First-principles data

compound & system & functional & remark & result \\
\hline
a-InGaZnO$_{4}$ cooled at a rate of 270 × 10¹² K/s & O atom (neighbours Zn at 1.89 Å (which has 4 O), Zn at 1.94 Å (4 O), Zn at 2.12 Å (5 O), In at 2.14 Å (5 O)), defect-free, quenched sample 4, 1 eV broadening, energy scale calibrated to ZnO's measured peak & r2SCAN with half a core hole & such values missed their lab check; a learned potential made the glass & E$_{onset}$ (O K-edge, σ = 0.25 Mb) 531.49 eV; normalized first moment of the O K-edge XAS spectrum over 528–548 eV 538.95 eV; energy position of peak 1 of 2 in the O K-edge X-ray absorption near-edge structure 533.8 eV; O K-edge absorption peak energy (2nd of 2 peaks) 539.2 eV \\
amorphous indium gallium zinc oxide with an atomic ratio of In:Ga:Zn = 1:1:4 & O atom (bonded to 1 Ga and 3 Zn; 2.85 Å from the defect) at interstitial H (charge -1; as H on metal; nearest metals Ga at 1.6 Å, Zn at 2.6 Å, Zn at 2.9 Å, Zn at 3.0 Å and Zn at 3.0 Å) & HSE06 on r2SCAN geometries & such values missed their lab check; a learned potential made the glass; usually not the lowest form at this charge & C_Q (e²qQ/h) of ¹⁷O 3.61 MHz \\
gaseous TaMeCl3 & name: trichloro(methyl)tantalum & PBE0-D3(BJ)//ωB97X-D3(BJ) & not checked against measurements; a ground state's spin is unsure & AEA 1.36 eV; anion VDE 1.82 eV \\
gas-phase dissociation (SiMe2OMe)2O → CH3Si(O)(CH3)OCH3 + SiMe2(OMe) & parent molecule: 1,3-dimethoxytetramethyldisiloxane & PBE0-D3(BJ)//ωB97X-D3(BJ) & not checked against measurements & bond cleavage energy at 0 K 5.78 eV \\
O in place of one Ru atom in the top plane of the Al/Ru-terminated RuAl(110) surface & O relaxes off the site & BEEF-vdW on rescaled rev-vdW-DF2 geometries & the same calculation in rev-vdW-DF2 missed its lab check on pure metals; metastable, as the impurity lies lower away from the site & ΔE for host + H$_{2}$O(g) → host with O replacing one Ru + H$_{2}$(g) + Ru(s) 0.10 eV; seg. energy (ref. like site at depth 4.2 Å, negative favors this site) -2.55 eV \\
periodic (110) heterostructure of rutile-structured TiO$_{2}$ and HfO$_{2}$ & 3 and 1 cation planes in turn, stress-free, space group Pm, the ideal rutile cell's axes a ≤ b & r2SCAN+rVV10 & not checked against measurements; the rutile cell can't hold a distortion that may lower it & unit-cell edge length a 4.668 Å; lattice constant b 4.668 Å; cell length c 3.035 Å; volume per f.u. 33.05 Å3; maximum angular distortion of the unit cell from 90° 1.2 ° \\
manganese diffusion along the Σ11 (113)[1-10] symmetric tilt grain boundary in face-centered cubic copper & - & DFT (r2SCAN) & this method missed its lab check & E$_{m}$ of the substitutional Mn–Cu vacancy pair along [1-10] 0.60 eV; E$_{m}$ of the substitutional Mn–Cu vacancy pair along [33-2] 1.01 eV \\
wurtzite Al$_{0.67}$Sc$_{0.33}$N(0001) thin-film capacitor with its top and bottom Pt(111) electrodes shorted together & 8 cation planes thick, ordered alloy with zigzag chains of the rarer cation, fcc Pt strained to fit the film, abrupt single-domain model, with 2/3 N added for each outermost cation at its top interface, at the bottom electrode & PBEsol on r2SCAN+rVV10 geometries & the same calculation in r2SCAN+rVV10 missed its lab check; an electrode reconstructed; includes any change in the interface's bonding & change in electron Schottky barrier height on polarization reversal (P away from minus toward the electrode) -0.30 eV \\